Calculated properties

r²SCAN predicts that CuGe₂O₅ (space group Pmma) has a ΔEf of -1.49 eV/atom.
r²SCAN gives Ir₅Ni₅Ba₇Rb₃O₃₀ (space group R3m) a ΔEf of -1.69 eV/atom.
r²SCAN gives Al₂ZnB₂ON₄ (space group C2/m) a ΔEf of -1.28 eV/atom.
r2SCAN+rVV10 gives Fr2KSb (space group Pmn21) a ΔEf of -0.50 eV/atom.
r²SCAN gives Nb₇C₂ (space group C2/m) a ΔEf of -0.35 eV/atom.
Measurements on FeCuO2 (R-3m) find a formation enthalpy of -127.3 kcal/mol (single crystal, 298 K). r2SCAN+U predicts that FeCuO₂ (space group Pna2₁) has a ΔEf of -1.18 eV/atom.
r²SCAN predicts that MoZn₂O₅ (space group Pnnm) has a ΔEf of -1.82 eV/atom.
r²SCAN gives ScNi4P2 (space group R-3m) a ΔEf of -0.73 eV/atom.
Experimentally, As2S3 (P21/c) has a formation enthalpy of -85.8 kJ/mol (α, orpiment, 298.15 K). r2SCAN+rVV10 predicts that orpiment (As₂S₃) (space group P2₁/c) has a ΔEf of -0.17 eV/atom.
r²SCAN gives InCuCo₂MnSi (space group Cm) a ΔEf of -0.14 eV/atom.
r²SCAN gives GaGdO₂ (space group P2/m) a ΔEf of -2.64 eV/atom.
r²SCAN gives Zr₂SiN₄ (space group Pmma) a ΔEf of -1.55 eV/atom.
r²SCAN gives RuAgLaO₄ (space group P2₁/c) a ΔEf of -1.75 eV/atom.
r²SCAN gives BeSr₂Ba₂O₅ (space group P1̄) a ΔEf of -2.87 eV/atom.
r²SCAN gives Ir₅Mo₄Ge (space group P2₁/m) a ΔEf of -0.27 eV/atom.
r²SCAN predicts that Co₃NdCa (space group Cmc2₁) has a ΔEf of 0.04 eV/atom.
r²SCAN gives La2PtO5 (space group C2/c) a ΔEf of -2.56 eV/atom.
r²SCAN predicts that Nb₅N₂ (space group P1̄) has a ΔEf of -0.89 eV/atom.
r²SCAN gives Al₃CoO₆ (space group R3̄) a ΔEf of -2.79 eV/atom.
r2SCAN+rVV10 gives FeGeS₂ (space group C2/c) a ΔEf of -0.36 eV/atom.
optB86b-vdW gives CO2 (space group P212121) a ΔEf of -1.11 eV/atom.
r2SCAN+U predicts that MoNiCa₂O₆ (space group R3) has a ΔEf of -2.37 eV/atom.
r2SCAN+rVV10 gives GeSeS (space group R3̄m) a ΔEf of -0.21 eV/atom.
r²SCAN predicts that Mn₄MoTa (space group P6₃mc) has a ΔEf of -0.01 eV/atom.